| compound | system | method | remark | electronic reaction energy [eV] | reaction free energy with each gas at 1 bar (200 °C) [eV] | reaction free energy with each gas at 1 bar (300 °C) [eV] | reaction free energy with each gas at 1 bar (400 °C) [eV] |
|---|---|---|---|---|---|---|---|
| the reaction ScCp2Cl(g) + 5/14 Si3H8(g) → ScSi(s) + 2 CpH(g) + 1/14 SiCl2(g) + 6/7 HCl(g) | - | r2SCAN+rVV10//rev-vdW-DF2 | this method missed its lab check, putting depositions too far uphill | 2.66 | 1.71 | 1.51 | 1.32 |
| the reaction MoCl5(g) + 3/2 Si3H8(g) → MoSi2(s) + 5/2 SiCl2(g) + 6 H2(g) | - | optB88-vdW//rev-vdW-DF2 | this method missed its lab check, putting depositions too far uphill | -1.27 | -4.81 | -5.47 | -6.13 |
| reaction Pt(CH3)2(cod)(g) + 2 HCHO(g) → Pt(s) + 5 C2H2(g) + 2 CO(g) + 6 H2(g) | cod: 1,5-cyclooctadiene | r2SCAN+rVV10//rev-vdW-DF2 | this method missed its lab check, putting depositions too far uphill | 14.43 | 5.88 | 4.43 | 2.96 |
| reaction Rh(C2H4)2(acac)(g) + 16 H2O(g) → Rh(s) + 9 CO2(g) + 47/2 H2(g) | acac: acetylacetonate | optB88-vdW//rev-vdW-DF2 | this method missed its lab check, putting depositions too far uphill | 7.01 | -5.23 | -6.90 | -8.63 |
| the reaction Ru(EtCp)2(g) + AlH(CH3)2(g) → RuAl(s) + 14/3 CH3CCH(g) + 5/12 C2H4(g) + 7/6 CH4(g) | - | r2SCAN+rVV10//rev-vdW-DF2 | this method missed its lab check, putting depositions too far uphill | 6.66 | 2.91 | 2.19 | 1.48 |
| reaction 2 Ti(N(CH3)2)2Cl2(g) + 4 SiH2I2(g) → TiSi2(s) + TiCl4(g) + 2 SiI4(g) + 4 CH3NCH2(g) + 6 H2(g) | - | r2SCAN+rVV10//rev-vdW-DF2 | this method missed its lab check, putting depositions too far uphill | 6.36 | 1.69 | 0.89 | 0.08 |
| formation of solid ZrAl3 via 7 Al(CH3)3(g) + ZrF4(g) → ZrAl3(s) + 4 AlF(g) + 21 CH3(g) | - | r2SCAN+rVV10//rev-vdW-DF2 | this method missed its lab check, putting depositions too far uphill | 40.29 | 27.57 | 25.31 | 23.08 |
| the reaction Co(iPr-amd)2(g) + 17/10 SiH4(g) → Co(s) + 17/10 SiH3N(C(CH3)(NCH(CH3)2))(CH(CH3)2)(g) + 1/4 CH3CH2CH3(g) + 3/5 HCN(g) + 21/20 CH4(g) | iPr-amd: N,N'-diisopropylacetamidinate | rev-vdW-DF2 | this method missed its lab check, putting depositions too far uphill | -2.00 | -2.75 | -2.92 | -3.09 |
| reaction WH2Cp2(g) + 4 H2(g) → W(s) + 5 C2H4(g) | - | RPBE//rev-vdW-DF2 | this method missed its lab check, putting depositions too far uphill | -1.38 | -1.59 | -1.77 | -1.93 |
| reaction 178/5 CuAl(s) + Cu(hfac)2(g) → 61/15 Cu9Al4(s) + 4/3 Al2O3(s) + 19/6 Al4C3(s) + 4 AlF3(s) + 1/2 CH4(g) | hfac: hexafluoroacetylacetonate | r2SCAN+rVV10//rev-vdW-DF2 | this method missed its lab check, putting depositions too far uphill | -52.62 | -50.97 | -50.56 | -50.18 |
| reaction Ni(CH2CHCH2)2(g) + SiH2I2(g) → NiSi(s) + 3 C2H2(g) + 3 H2(g) + I2(g) | - | RPBE//rev-vdW-DF2 | this method missed its lab check, putting depositions too far uphill | 6.21 | 2.38 | 1.72 | 1.04 |
| the reaction Mo(N(CH3)2)4(g) + 2 CH3CH2I(g) → Mo(s) + HN(CH3)2(g) + 2 CH2CHI(g) + 2 C2H6(g) + 2 CH2NH(g) + NH3(g) | - | optB88-vdW//rev-vdW-DF2 | this method missed its lab check, putting depositions too far uphill | 2.39 | -1.63 | -2.41 | -3.16 |
| reaction Co(Me-amd)2(g) + 4 SiH3Cl(g) → CoSi2(s) + 2 CH3CHNCH3(g) + 2 SiCl2(g) + 2 HCN(g) + 7 H2(g) | Me-amd: N,N'-dimethylacetamidinate | r2SCAN+rVV10//rev-vdW-DF2 | this method missed its lab check, putting depositions too far uphill | 4.85 | -0.76 | -1.77 | -2.79 |
| reaction 9 Cu(dmap)2(g) + 15 [AlH(CH3)2]2(g) → Cu9Al4(s) + 18 Al(dmap)(CH3)2(g) + 8 Al(CH3)3(g) + 15 H2(g) | dmap: 1-dimethylamino-2-propoxide | r2SCAN+rVV10//rev-vdW-DF2 | this method missed its lab check, putting depositions too far uphill | -35.75 | -46.19 | -48.22 | -50.28 |
| reaction ZrF4(g) + 4 SiH3N(CH3)2(g) → ZrSi2(s) + 4 CH3NCH2(g) + 2 SiF2(g) + 8 H2(g) | - | RPBE//rev-vdW-DF2 | this method missed its lab check, putting depositions too far uphill | 7.55 | 1.18 | 0.06 | -1.07 |
| reaction Co(iPr-amd)2(g) + SiH3N(CH3)2(g) → CoSi(s) + CH3NCH2(g) + 4 CH3CCH(g) + 2 CH3CN(g) + 8 H2(g) + N2(g) | iPr-amd: N,N'-diisopropylacetamidinate | RPBE//rev-vdW-DF2 | this method missed its lab check, putting depositions too far uphill | 10.10 | -1.87 | -3.91 | -5.97 |
| the reaction 1/2 [RuCl2(CO)3]2(g) + 2/3 AlH3(N(CH3)3)(g) → Ru(s) + 2/3 AlCl3(g) + 2/3 N(CH3)3(g) + 3 CO(g) + H2(g) | - | r2SCAN+rVV10//rev-vdW-DF2 | this method missed its lab check, putting depositions too far uphill | 1.42 | -1.65 | -2.24 | -2.82 |
| reaction 1/11 Mo5Si3(s) + MoI4(g) → 16/11 MoI2(s) + 3/11 SiI4(g) | - | r2SCAN+rVV10//rev-vdW-DF2 | this method missed its lab check, putting depositions too far uphill | -1.99 | -1.08 | -0.91 | -0.73 |
| reaction Ni(tmeda)Cl2(g) + H2O2(g) → Ni(s) + tmeda(g) + O2(g) + 2 HCl(g) | tmeda: tetramethylethylenediamine | RPBE//rev-vdW-DF2 | this method missed its lab check, putting depositions too far uphill | 1.55 | -0.24 | -0.55 | -0.85 |
| formation of solid TiSi from TiI4(g) and 2 SiH3N(CH3)2(g) with release of SiI4(g), 2 HN(CH3)2(g) and 2 H2(g) | - | r2SCAN+rVV10//rev-vdW-DF2 | this method missed its lab check, putting depositions too far uphill | 0.70 | -0.17 | -0.36 | -0.55 |
| reaction Ir(CH2CHCH2)3(g) → Ir(s) + 3 CH2CCH2(g) + 3/2 H2(g) | - | rev-vdW-DF2 | this method missed its lab check, putting depositions too far uphill | 3.36 | 0.15 | -0.41 | -0.97 |
| reaction TiCpCl3(g) + 1/2 H2(g) + NH3(g) → TiN(s) + CpH(g) + 3 HCl(g) | - | RPBE//rev-vdW-DF2 | this method missed its lab check, putting depositions too far uphill | 2.17 | 1.01 | 0.83 | 0.64 |
| reaction 23/2 NiAl(s) + Ni(iPr-amd)2(g) → 5/2 Ni5Al3(s) + 4 AlN(s) + 15/2 C(s) + 17/2 CH4(g) | iPr-amd: N,N'-diisopropylacetamidinate | rev-vdW-DF2 | this method missed its lab check, putting depositions too far uphill | -12.91 | -17.78 | -18.63 | -19.46 |
| reaction 1/4 [Al(CH3)2Cl]2(g) + 1/4 [CuCl]4(g) → Cu(s) + 1/2 AlCl3(g) + CH3(g) | - | RPBE//rev-vdW-DF2 | this method missed its lab check, putting depositions too far uphill | 1.11 | 0.38 | 0.25 | 0.12 |
| reaction Ni(s) + N2O(g) → NiO(s) + N2(g) | - | RPBE//rev-vdW-DF2 | not checked against measurements | -1.43 | -1.43 | -1.42 | -1.42 |
| reaction Ni(CH2CHCH2)2(g) + 2 Si2H6(g) → NiSi2(s) + 2 SiH3CH2CHCH2(g) + 3 H2(g) | - | r2SCAN+rVV10//rev-vdW-DF2 | this method missed its lab check, putting depositions too far uphill | -2.95 | -4.03 | -4.24 | -4.46 |
| the reaction Ta((CH3)3CN)(N(CH3)2)3(g) + 3 [Al(CH3)2Cl]2(g) → Al3Ta(s) + 3 Al(CH3)Cl2(g) + CH3C(CH2)CH3(g) + 3 CH3NCH2(g) + 5/4 C2H4(g) + HCN(g) + 3/2 H2(g) + 11/2 CH4(g) | - | optB88-vdW//rev-vdW-DF2 | this method missed its lab check, putting depositions too far uphill | 8.83 | 0.08 | -1.56 | -3.18 |
| the reaction HfI4(g) + 1/2 H2(g) + NH3(g) → HfN(s) + 4 HI(g) | - | rev-vdW-DF2 | this method missed its lab check, putting depositions too far uphill | 2.11 | 0.88 | 0.71 | 0.54 |
| reaction 3/2 [Cu(Me-amd)]2(g) + 3 [Al(CH3)2Cl]2(g) → Cu3Al(s) + 3 Al(Me-amd)Cl2(g) + 2 Al(CH3)3(g) + 6 CH3(g) | Me-amd: N,N'-dimethylacetamidinate | r2SCAN+rVV10//rev-vdW-DF2 | this method missed its lab check, putting depositions too far uphill | 6.69 | 0.97 | -0.09 | -1.12 |
| reaction Pt(CH3)3Cp(g) → Pt(s) + 9/2 C(s) + 7/2 CH4(g) | - | optB88-vdW//rev-vdW-DF2 | this method missed its lab check, putting depositions too far uphill | -4.97 | -6.28 | -6.53 | -6.77 |
| the reaction 2 Ni(CH2CHCH2)2(g) + 3 SiH2Cl2(g) → Ni2Si(s) + 2 SiHCl3(g) + 4 CH3CHCH2(g) | - | r2SCAN+rVV10//rev-vdW-DF2 | this method missed its lab check, putting depositions too far uphill | -5.34 | -5.91 | -6.09 | -6.26 |
| reaction 1/2 [Al(N(CH3)2)3]2(g) + NiCp(NO)(g) → NiAl(s) + CpH(g) + 3 CH3NCH2(g) + 1/2 N2(g) + H2O(g) | - | optB88-vdW//rev-vdW-DF2 | this method missed its lab check, putting depositions too far uphill | 1.84 | -1.69 | -2.35 | -3.00 |